Calculated properties

Formula & Space group & Case & Method & Workfunction [eV] \\
\hline
(001)-oriented AuZr$_{8}$ surface & I4/mmm & 6.3 Å thick film & r2SCAN & 3.71 \\